Al4Ga3As4Sb3 (No. 8), substitutional Sn on the Al site (SnAl) (site 3 of 4), 1 in 12 by GGA-PBEsol (remark: doubtful) → total magnetic moment per cell 0.249 Bohr magnetons, largest atomic spin magnetic moment 0.039 Bohr magnetons
Bi2GdO4I (No. 123), substitutional La on the Gd site (LaGd), 1 in 4 by GGA-PBEsol → total magnetic moment per cell 21 Bohr magnetons, largest atomic spin magnetic moment 6.777 Bohr magnetons
In2PAs (No. 160), substitutional Pb on the In site (PbIn) (next to 1 As and 3 P), 1 in 14 by PBE+D3(BJ) (remark: doubtful) → total magnetic moment per cell 0.000 Bohr magnetons, largest atomic spin magnetic moment 0.000 Bohr magnetons
Pb6Zr3Ti3O16Cl2 (Cm), middle pair by r2SCAN meta-GGA → total magnetic moment per cell 2 Bohr magnetons, largest atomic spin magnetic moment 0.641 Bohr magnetons, binding energy E_b of the defect pair (negative for attraction) -1.285 eV
Mo2SSe3 (No. 156), substitutional Nb on the Mo site (NbMo) (next to 6 Se), 25% Nb by DFT-LDA (remark: doubtful) → total magnetic moment per cell 0.003 Bohr magnetons, largest atomic spin magnetic moment 0.001 Bohr magnetons
Si2CO6 (No. 5), neutral missing C atom (VC), 36-atom cell by GGA-PBEsol → total magnetic moment per cell 4 Bohr magnetons, largest atomic spin magnetic moment 0.738 Bohr magnetons
CrKP2S7 (No. 5), neutral antisite P on the S sublattice (PS) (site 3 of 4), 33-atom cell by GGA-PBE → total magnetic moment per cell 8 Bohr magnetons, largest atomic spin magnetic moment 2.601 Bohr magnetons
4H-SiC (P63mc), neutral C vacancy (site 2 of 2), 72-atom cell by r2SCAN meta-GGA (remark: doubtful) → total magnetic moment per cell 2 Bohr magnetons
AgLiCl2 (No. 160), substitutional Se on the Cl site (SeCl) (next to 1 Ag and 3 Li), 1 in 14 by GGA-PBEsol → total magnetic moment per cell 0.999 Bohr magnetons, largest atomic spin magnetic moment 0.318 Bohr magnetons
ScInO3 (R-3), neutral Sc vacancy, 40-atom cell by AM05 → total magnetic moment per cell 2.999 Bohr magnetons, largest atomic spin magnetic moment 0.463 Bohr magnetons
half-Heusler TaFeSb (F-43m), neutral Fe vacancy, 24-atom cell by GGA-PBEsol (remark: doubtful: the moment doesn't fit the electron count, so bands are partly filled on this k-mesh) → total magnetic moment per cell 1.604 Bohr magnetons, largest atomic spin magnetic moment 0.149 Bohr magnetons
LiNaAsPN4 (No. 82), neutral missing Li atom (VLi), 32-atom cell by GGA-PBEsol → total magnetic moment per cell 0.934 Bohr magnetons, largest atomic spin magnetic moment 0.078 Bohr magnetons
Ti3SrBa2O9 (No. 99), neutral missing Ti atom (VTi) (site 3 of 3), 30-atom cell by GGA-PBEsol (remark: doubtful: the moment doesn't fit the electron count, so bands are partly filled on this k-mesh) → total magnetic moment per cell 3.729 Bohr magnetons, largest atomic spin magnetic moment 0.441 Bohr magnetons
PbSiC2 (P3m1), Ga substituting for Si (site 2 of 3), 1 in 9 by r2SCAN meta-GGA (remark: doubtful) → total magnetic moment per cell 0.251 Bohr magnetons, largest atomic spin magnetic moment 0.034 Bohr magnetons
AlN (F-43m), neutral N vacancy, 54-atom cell by optB88-vdW → total magnetic moment per cell 0.997 Bohr magnetons, largest atomic spin magnetic moment 0.029 Bohr magnetons
Ga2S2Te (No. 109), substitutional Pb on the Ga site (PbGa), 1 in 12 by GGA-PBEsol → total magnetic moment per cell 1 Bohr magnetons, largest atomic spin magnetic moment 0.192 Bohr magnetons
Zn2Mg3O5 (No. 166), neutral missing Zn atom (VZn), 40-atom cell by GGA-PBE → total magnetic moment per cell 1.987 Bohr magnetons, largest atomic spin magnetic moment 0.236 Bohr magnetons
GeSi13 (No. 160), neutral missing Si atom (VSi) (site 2 of 13), 42-atom cell by GGA-PBE (remark: doubtful) → total magnetic moment per cell 0.115 Bohr magnetons, largest atomic spin magnetic moment 0.012 Bohr magnetons
MoWS4 (No. 187), neutral Mo interstitial (Mo_i), 24-atom cell by PBE+D3(BJ) (remark: doubtful: the moment doesn't fit the electron count, so bands are partly filled on this k-mesh) → total magnetic moment per cell 0.515 Bohr magnetons, largest atomic spin magnetic moment 0.186 Bohr magnetons
Zn2BVAs4 (No. 82), substitutional Si on the B site (Si_B), 1 in 4 by GGA-PBEsol → total magnetic moment per cell 0.926 Bohr magnetons, largest atomic spin magnetic moment 0.301 Bohr magnetons
SnZrBa2O6 (No. 123), substitutional N on the O site (NO) (next to 2 Sn), 8.33% N by r2SCAN meta-GGA → total magnetic moment per cell 1 Bohr magnetons, largest atomic spin magnetic moment 0.564 Bohr magnetons
ZrHf3O8 (No. 38), substitutional Ta on the Hf site (TaHf) (site 1 of 2), 1 in 6 by r2SCAN meta-GGA → total magnetic moment per cell 1 Bohr magnetons
SnZrHf2O8 (No. 47), substitutional Nb on the Hf site (NbHf) (site 1 of 2), 1 in 4 by r2SCAN meta-GGA → total magnetic moment per cell 0.925 Bohr magnetons, largest atomic spin magnetic moment 0.712 Bohr magnetons
ZnMnSe2 (No. 160), neutral missing Zn atom (VZn), 28-atom cell by GGA-PBEsol (remark: not the ground state) → total magnetic moment per cell 33 Bohr magnetons, largest atomic spin magnetic moment 4.089 Bohr magnetons
LiP5 (Pna21), Ge substituting for P (site 5 of 5), 1 in 20 by GGA-PBE → total magnetic moment per cell 1 Bohr magnetons, largest atomic spin magnetic moment 0.142 Bohr magnetons
NbTaY2O8 (No. 5), substitutional Ba on the Y site (BaY) (site 1 of 2), 1 in 4 by r2SCAN meta-GGA → total magnetic moment per cell 1 Bohr magnetons, largest atomic spin magnetic moment 0.180 Bohr magnetons
AlGa3O6 (No. 146), substitutional Hg on the Al site (HgAl), 1 in 4 by GGA-PBEsol → total magnetic moment per cell 1 Bohr magnetons, largest atomic spin magnetic moment 0.177 Bohr magnetons
MgCdSn2O6 (R3), neutral Mg vacancy, 40-atom cell by PBE+D3 → total magnetic moment per cell 2 Bohr magnetons, largest atomic spin magnetic moment 0.181 Bohr magnetons
BaTiO3 (barium metatitanate) (No. 6), neutral missing Ba atom (VBa), 30-atom cell by GGA-PBEsol (remark: doubtful: the moment doesn't fit the electron count, so bands are partly filled on this k-mesh) → total magnetic moment per cell 1.513 Bohr magnetons, largest atomic spin magnetic moment 0.138 Bohr magnetons
Ge7Si5 (Cm), neutral Si vacancy (site 4 of 5), 36-atom cell by GGA-PBE (remark: doubtful) → total magnetic moment per cell 0.254 Bohr magnetons, largest atomic spin magnetic moment 0.022 Bohr magnetons
Ta2LiKO6 (No. 146), neutral missing Ta atom (VTa) (site 1 of 2), 30-atom cell by r²SCAN+D3(BJ)-ATM → total magnetic moment per cell 5 Bohr magnetons, largest atomic spin magnetic moment 1.016 Bohr magnetons
graphite (carbon) (No. 194), neutral vacancy (VC) (site 2 of 2), under +3% of biaxial strain in the (0001) plane, 48-atom cell by SCC-DFTB+LJ (tight binding) (remark: doubtful: the moment doesn't fit the electron count, so bands are partly filled on this k-mesh) → total magnetic moment per cell 2.163 Bohr magnetons, largest atomic spin magnetic moment 0.637 Bohr magnetons